Simulation summary

1. monoclinic InB2NSb2 (No. 8): r²SCAN (remark: doubtful) density of states within about 0.2 eV of the Fermi level 0.147 states/eV per atom
2. hexagonal InTlThF6 (No. 174): r²SCAN hole mass (harmonic mean over directions) 1.414 m_e, highest zone-centre vibration of the computed cell 440.9 cm⁻¹
3. tetragonal AlCoTi (No. 107), [001] axis strained uniaxially by -0.5%: GGA-PBEsol density of states within about 0.2 eV of the Fermi level 0.941 states/eV per atom, mean Fermi velocity 2.270 10⁵ m/s, Drude plasma energy (mean over directions) 3.453 eV, Drude plasma energy (in the basal plane) 3.318 eV, Drude plasma energy (along c) 3.708 eV, resistivity times mean free path, ρλ (mean over directions) 12.43 10⁻¹⁶ Ω m²
4. orthorhombic Al3Co4Ge (No. 47): PET-OMat-S (machine-learned potential) shear modulus (Hill average) 66.94 GPa, Young's modulus (Hill average) 177.6 GPa, Poisson's ratio (Hill average) 0.326, longitudinal speed of sound in a polycrystal 6.139 km/s, transverse speed of sound in a polycrystal 3.118 km/s, elastic Debye temperature 457.8 K
5. tetragonal Cu3AgPd2 (No. 123): PET-OMAD-S (machine-learned potential) (remark: without LO-TO splitting) highest zone-center phonon 217 cm⁻¹
6. InSiTe3 (P-31m), -2.4% uniaxial strain along [1-100], other dimensions held: MACE-MPA-0+D3(BJ) (machine-learned potential) energy relative to the unstrained cell 4.099 meV/atom, uniaxial stress, positive in tension -1.808 GPa
7. orthorhombic Sn2AgTe3 (No. 71), [010] axis strained uniaxially by +1%: r²SCAN density of states within about 0.2 eV of the Fermi level 0.371 states/eV per atom, energy relative to the unstrained cell 0.905 meV/atom, uniaxial stress, positive in tension 0.888 GPa
8. tetragonal Cu2ScLuO2Te2 (No. 99): r²SCAN formation energy -1.89 eV per atom
9. tetragonal Zr2CO (No. 99): r²SCAN formation energy -1.89 eV per atom
10. tetragonal NbInNa2O4 (No. 121): DFT-LDA electron effective mass 0.61 electron masses
11. tetragonal Ag2V3 (No. 139): GGA-PBEsol lowest optical phonon at the zone centre (negative if imaginary) 101.9 cm⁻¹
12. rhombohedral Cd6MgSe6Te (No. 160): GGA-PBEsol volume 28.7 Å³ per atom
13. rhombohedral AlScN2 (No. 160), external pressure of 6 GPa: HSE computed band gap 4.21 eV
14. cubic Al4P3N (No. 221): r²SCAN (remark: doubtful: the cell and its end members may not have kept one structure) energy of mixing from AlN and AlP in the Fm-3m structure 408.5 meV/atom
15. rhombohedral NaGeP (No. 160): MS1 volume 21.6 Å³ per atom
16. BeZnTe2 (Pmn21), +1.2% uniaxial strain along [001]: HSE computed band gap 2.72 eV
17. BaMn2Sb2 (I4/mmm), +2% uniaxial strain along [100]: HSE (remark: not the ground state; doubtful) volume 30.0 Å³ per atom
18. rhombohedral Zn3CdMgS5 (No. 160), ε_biax = +2% in the (0001) plane: PET-OMat-S (machine-learned potential) volume 22.5 Å³ per atom
19. YIn2ScN4 (Pm): PET-OMAD-S (machine-learned potential) formation energy -0.85 eV per atom
20. monoclinic CoIrSi2 (No. 4): r²SCAN formation energy -0.52 eV per atom
21. rhombohedral Zn5CdSe6 (No. 160): r²SCAN density 5.335 g/cm³, mean distance to the nearest neighbour 2.465 Å, lattice constant a 4.050 Å, lattice constant c 60.02 Å, mean distance from the Se site to its 4 nearest neighbours 2.489 Å
22. rhombohedral PbGaS (No. 166): optPBE-vdW formation energy -0.37 eV per atom
23. rhombohedral ZnCuIrLa (No. 160), constrained to the SrIrCuZn lattice: HSE lowest optical phonon at the zone centre (negative if imaginary) 62.02 cm⁻¹
24. tetragonal AlCu2Co2 (No. 139): DFT-LDA computed band gap 0.00 eV